Calculated properties

When one Al adatom at the triangular-microfaceted B step of the Hf(0001) surface is calculated with r2SCAN+rVV10 (remark: this method missed its lab check on barriers; the slab's magnetism may be an artefact), the hopping barrier on the upper terrace is 0.279 eV, the hopping barrier along the step's foot is 0.518 eV, the barrier for descending the step by a hop, from its upper edge is 1.005 eV, the Ehrlich-Schwoebel barrier by a hop (descent saddle less terrace saddle) is 0.767 eV, the barrier for descending the step by exchange, from its upper edge is 0.214 eV and the Ehrlich-Schwoebel barrier by exchange (descent saddle less terrace saddle) is -0.023 eV.

We ran DFT (PBEsol) on a Co monomer at a close-packed step on V(110) (remark: the same calculation in r2SCAN+rVV10 missed its lab check on barriers; the adatom is metastable, as it's lower once it enters or rearranges the surface; functionals disagree on its spin) and found that its hopping barrier on the upper terrace is 0.332 eV, its hopping barrier along the step's foot is 0.339 eV, its barrier for descending the step by a hop, from its upper edge is 1.394 eV, its Ehrlich-Schwoebel barrier by a hop (descent saddle less terrace saddle) is 1.165 eV, its barrier for descending the step by exchange, from its upper edge is 0.230 eV and its Ehrlich-Schwoebel barrier by exchange (descent saddle less terrace saddle) is 0.002 eV.

When one Zn adatom at the A step of Al(111), the step with a square microfacet is calculated with RPBE (remark: the same calculation in r2SCAN+rVV10 missed its lab check on barriers), the hopping barrier on the upper terrace is 0.038 eV, the hopping barrier along the step's foot is 0.262 eV, the barrier for descending the step by a hop, from its upper edge is 0.098 eV, the Ehrlich-Schwoebel barrier by a hop (descent saddle less terrace saddle) is 0.034 eV, the barrier for descending the step by exchange, from its upper edge is 0.051 eV and the Ehrlich-Schwoebel barrier by exchange (descent saddle less terrace saddle) is -0.013 eV.

When a single Ti adatom at an A step (with a square microfacet) of Os(0001) is calculated with RPBE (remark: the same calculation in r2SCAN+rVV10 missed its lab check on barriers), the hopping barrier on the upper terrace is 0.378 eV, the hopping barrier along the step's foot is 0.786 eV, the barrier for descending the step by a hop, from its upper edge is 0.618 eV, the Ehrlich-Schwoebel barrier by a hop (descent saddle less terrace saddle) is 0.516 eV, the barrier for descending the step by exchange, from its upper edge is 0.931 eV and the Ehrlich-Schwoebel barrier by exchange (descent saddle less terrace saddle) is 0.830 eV.

We ran DFT (PBEsol) on one Zr adatom at the A step of Pd(111), the step with a square microfacet (remark: the same calculation in r2SCAN+rVV10 missed its lab check on barriers; the adatom is metastable, as it's lower once it enters or rearranges the surface) and found that its hopping barrier on the upper terrace is 0.098 eV, its hopping barrier along the step's foot is 0.580 eV, its barrier for descending the step by a hop, from its upper edge is 1.333 eV, its Ehrlich-Schwoebel barrier by a hop (descent saddle less terrace saddle) is 1.235 eV, its barrier for descending the step by exchange, from its upper edge is 0.253 eV and its Ehrlich-Schwoebel barrier by exchange (descent saddle less terrace saddle) is 0.155 eV.

We ran RPBE on an Al monomer at a close-packed step on Nb(110) (remark: the same calculation in r2SCAN+rVV10 missed its lab check on barriers; the slab's magnetism may be an artefact) and found that its hopping barrier on the upper terrace is 0.235 eV, its hopping barrier along the step's foot is 0.383 eV, its barrier for descending the step by a hop, from its upper edge is 0.861 eV, its Ehrlich-Schwoebel barrier by a hop (descent saddle less terrace saddle) is 0.548 eV, its barrier for descending the step by exchange, from its upper edge is 0.385 eV and its Ehrlich-Schwoebel barrier by exchange (descent saddle less terrace saddle) is 0.073 eV.

When one Nb adatom at the A step of Ni(111), the step with a square microfacet is calculated with RPBE (remark: the same calculation in r2SCAN+rVV10 missed its lab check on barriers; the adatom is metastable, as it's lower once it enters or rearranges the surface), the hopping barrier on the upper terrace is 0.091 eV, the hopping barrier along the step's foot is 0.384 eV, the barrier for descending the step by a hop, from its upper edge is 1.146 eV, the Ehrlich-Schwoebel barrier by a hop (descent saddle less terrace saddle) is 1.158 eV, the barrier for descending the step by exchange, from its upper edge is 0.006 eV and the Ehrlich-Schwoebel barrier by exchange (descent saddle less terrace saddle) is 0.017 eV.

We ran DFT (PBEsol) on a Mn monomer at a close-packed step on Au(100) (remark: the same calculation in r2SCAN+rVV10 missed its lab check on barriers) and found that its hopping barrier on the upper terrace is 0.881 eV, its hopping barrier along the step's foot is 0.577 eV, its barrier for descending the step by a hop, from its upper edge is 1.076 eV, its Ehrlich-Schwoebel barrier by a hop (descent saddle less terrace saddle) is 0.251 eV, its barrier for descending the step by exchange, from its upper edge is 0.313 eV and its Ehrlich-Schwoebel barrier by exchange (descent saddle less terrace saddle) is -0.512 eV.

We ran r2SCAN+rVV10 on a single Au adatom at a B step (with a triangular microfacet) of Zn(0001) (remark: this method missed its lab check on barriers; the adatom is metastable, as it's lower once it enters or rearranges the surface) and found that its hopping barrier on the upper terrace is 0.033 eV, its hopping barrier along the step's foot is 0.369 eV, its barrier for descending the step by a hop, from its upper edge is 0.057 eV, its Ehrlich-Schwoebel barrier by a hop (descent saddle less terrace saddle) is -0.179 eV, its barrier for descending the step by exchange, from its upper edge is 0.029 eV and its Ehrlich-Schwoebel barrier by exchange (descent saddle less terrace saddle) is -0.207 eV.

We ran RPBE on one In adatom at the A step of Co(0001), the step with a square microfacet (remark: the same calculation in r2SCAN+rVV10 missed its lab check on barriers) and found that its hopping barrier on the upper terrace is 0.010 eV, its hopping barrier along the step's foot is 0.119 eV, its barrier for descending the step by a hop, from its upper edge is 0.305 eV, its Ehrlich-Schwoebel barrier by a hop (descent saddle less terrace saddle) is 0.295 eV, its barrier for descending the step by exchange, from its upper edge is 0.721 eV and its Ehrlich-Schwoebel barrier by exchange (descent saddle less terrace saddle) is 0.711 eV.

We ran RPBE on an In monomer at a close-packed step on Ag(100) (remark: the same calculation in r2SCAN+rVV10 missed its lab check on barriers) and found that its hopping barrier on the upper terrace is 0.240 eV, its hopping barrier along the step's foot is 0.158 eV, its barrier for descending the step by a hop, from its upper edge is 0.356 eV, its Ehrlich-Schwoebel barrier by a hop (descent saddle less terrace saddle) is 0.168 eV, its barrier for descending the step by exchange, from its upper edge is 0.292 eV and its Ehrlich-Schwoebel barrier by exchange (descent saddle less terrace saddle) is 0.103 eV.

We ran r2SCAN+rVV10 on one Sn adatom at the A step of Ir(111), the step with a square microfacet (remark: this method missed its lab check on barriers) and found that its hopping barrier on the upper terrace is 0.163 eV, its hopping barrier along the step's foot is 0.614 eV, its barrier for descending the step by a hop, from its upper edge is 0.149 eV and its Ehrlich-Schwoebel barrier by a hop (descent saddle less terrace saddle) is 0.043 eV.

When a Ti monomer at a close-packed step on W(110) is calculated with RPBE (remark: the same calculation in r2SCAN+rVV10 missed its lab check on barriers), the hopping barrier on the upper terrace is 0.491 eV, the hopping barrier along the step's foot is 0.558 eV, the barrier for descending the step by a hop, from its upper edge is 1.436 eV, the Ehrlich-Schwoebel barrier by a hop (descent saddle less terrace saddle) is 1.315 eV, the barrier for descending the step by exchange, from its upper edge is 1.583 eV and the Ehrlich-Schwoebel barrier by exchange (descent saddle less terrace saddle) is 1.462 eV.

When a Sb monomer at a close-packed step on Ta(110) is calculated with r2SCAN+rVV10 (remark: this method missed its lab check on barriers; the program warned about an electronic state; the slab's magnetism may be an artefact), the hopping barrier on the upper terrace is 0.385 eV, the barrier for descending the step by a hop, from its upper edge is 1.030 eV, the Ehrlich-Schwoebel barrier by a hop (descent saddle less terrace saddle) is 0.644 eV, the barrier for descending the step by exchange, from its upper edge is 0.854 eV and the Ehrlich-Schwoebel barrier by exchange (descent saddle less terrace saddle) is 0.468 eV.

We ran r2SCAN+rVV10 on a single Ta adatom at a close-packed step of Pt(100) (remark: this method missed its lab check on barriers; the adatom is metastable, as it's lower once it enters or rearranges the surface; the program warned about an electronic state) and found that its hopping barrier on the upper terrace is 2.157 eV, its barrier for descending the step by a hop, from its upper edge is 2.348 eV, its Ehrlich-Schwoebel barrier by a hop (descent saddle less terrace saddle) is 0.544 eV, its barrier for descending the step by exchange, from its upper edge is 0.177 eV and its Ehrlich-Schwoebel barrier by exchange (descent saddle less terrace saddle) is -1.627 eV.